crystal & symmetry & system & theory & remark & result \\
\hline
Cs2InBr3Cl2 & Cm, No. 8 & - & PBEsol & - & S-wave velocity of the polycrystalline material 0.935 km s⁻¹; Θ_D (elastic) 92.92 K \\
Zn3S2Te & P63mc, No. 186 & selenium-on-tellurium substitution, substitution level 1/6 & r2SCAN & - & cell parameter a 3.965 angstrom; length of lattice vector c 19.48 angstrom; mean dopant–neighbour distance over the 4 closest atoms 2.429 angstrom; volume change per atom -1.403 % \\
ScFe2Pt9 & P4/mmm & - & r2SCAN & not the ground state & density of states within about 0.4 eV of the Fermi energy 0.679 states/eV per atom; electron spin polarization in an energy window around E_F -10.33 %; max. atomic spin moment m_s 3.641 Bohr magnetons \\
MgZr2In(100) surface & I4/mmm, No. 139 & t_film = 4.4 Å & PET-OMat-S (machine-learned potential) & - & surface energy per unit area 1.2 J/m² \\
In3Se2S2 & C2/m, No. 12 & - & BEEF-vdW & doubtful: it includes the strain energy of another functional's geometry & E_f -0.5 eV/atom \\
AgBi2S3F(010) surface & P21/m, No. 11 & t_film = 9.8 Å & HSEsol+SOC & - & IP 5.5 eV \\
Zr4CuGa & P4/mcc, No. 124 & - & r2SCAN & - & E_f -0.3 eV/atom \\
Fe12Pd3Pt & Im-3m, No. 229 & - & PBEsol & - & excess enthalpy over a mechanical mixture of Pm-3m Fe3Pt and Pm-3m Fe3Pd -0.978 meV per atom; isotropic shear modulus μ (Hill approximation) 43.24 GPa; Young's modulus (Voigt–Reuss–Hill average) 120.8 GPa; Γ-point frequency of the computational cell's topmost phonon branch 291.1 cm^-1; Poisson's ratio (Voigt–Reuss–Hill average) 0.397 \\
ordered Mg0.8Zn0.2In(110) surface & P4/mmm, No. 123 & t_film = 8.9 Å & PET-OMat-S (machine-learned potential) & - & surface energy per unit area 0.5 J/m² \\
WMo2Al8(100) surface & C2/m, No. 12 & t_film = 9.0 Å & PBEsol & - & electron work function 4.1 eV \\
Hf6GeAs2 & P-62m, No. 189 & - & HSE06 & - & computed energy gap 0.0 eV \\
LaPtSbO6(11-20) surface & P312, No. 149 & t_film = 5.3 Å & r²SCAN+rVV10 & - & electron affinity χ 5.1 eV \\
MgSn2Pb2Se5 & Cm, No. 8 & - & SCAN+rVV10 & doubtful: it includes the strain energy of another functional's geometry & E_f -0.6 eV/atom \\
Hf2ZrAlN & Cmc21, No. 36 & - & PET-OMAD-S (machine-learned potential) & - & S-wave velocity of the polycrystalline material 2.870 km s⁻¹; Θ_D (elastic) 371.8 K \\
Ti24Al8C15P & P3m1, No. 156 & - & rev-vdW-DF2 & - & density of states within about 0.4 eV of the Fermi energy 0.348 states/eV per atom \\
Y5Rh2Au & Fmmm, No. 69 & cadmium-on-gold substitution, substitution level 1/4 & PBEsol & - & density of states within about 0.4 eV of the Fermi energy 0.898 states/eV per atom \\
Co2NiCu(11-20) surface & P3m1, No. 156 & t_film = 7.4 Å & HSE06 & - & magnetic moment per atom 1.2 μB per atom \\
MgSnAt4 & - & neutral At vacancy (next to 1 Mg and 2 Sn) in a sheet, 36-atom cell & HSE06 & - & electron affinity χ 3.9 eV \\
Au6Ag5Cu & Immm & (001) surface, 6.1 Å film & r2SCAN & - & electron work function 4.6 eV \\
stannite-type Cu2HgSiTe4 & - & gold-on-mercury substitution, substitution level 1/5 & r2SCAN & doubtful: two programs disagree under PBEsol & length of lattice vector c 11.83 angstrom \\
Mg4PtPdGe2 & P-6m2 & (11-20) surface, 8.8 Å film & PBEsol & - & electron work function 4.1 eV \\
SrCo2Ga5 & Immm, No. 71 & neutral gallium vacancy defect (8-fold site), vs. pure elements, 32 atoms/cell & PBEsol & - & defect formation enthalpy ΔH_f 2.2 eV \\
ordered Ge2SbTe2.5Se0.5 & Pm, No. 6 & - & HISS+SOC & - & computed energy gap 0.0 eV \\
Y2V2O7 & C2/m, No. 12 & - & r2SCAN & - & cell volume per atom 14 Å³ per atom \\
Mg2Pt5P2 & P4/mmm, No. 123 & - & PBEsol & - & E_f -0.7 eV/atom \\
GaSF & Pnnm, No. 58 & ultrathin sheet, 3 monolayers & HISS & - & IP 9.9 eV \\
Ba2Pt6GeAs & R-3m, No. 166 & phosphorus-on-arsenic substitution, substitution level 1/4 & PET-OMAD-S (machine-learned potential) & - & energy of substitution -1.0 eV \\
SrAuP(100) surface & I41md, No. 109 & t_film = 8.5 Å & PBEsol & - & surface energy per unit area 0.9 J/m² \\
Ba4GeP & P4/mmm, No. 123 & carbon-on-phosphorus substitution, substitution level 1/4 & HSE06 & - & density of states within about 0.4 eV of the Fermi energy 0.424 states/eV per atom \\
Zr2Ni3 & Cmce, No. 64 & - & r²SCAN+rVV10 & - & E_f -0.4 eV/atom \\
MgSc3N & P1, No. 1 & neutral scandium vacancy defect (site 3 of 6), vs. pure elements, 30 atoms/cell & HSE06 & doubtful: it includes the strain energy of another functional's geometry & defect formation enthalpy ΔH_f 1.6 eV \\
AcAt3(0001) surface & P63/m, No. 176 & t_film = 7.4 Å & r²SCAN+SOC & doubtful: it includes the strain energy of another functional's geometry & surface energy per unit area 0.3 J/m² \\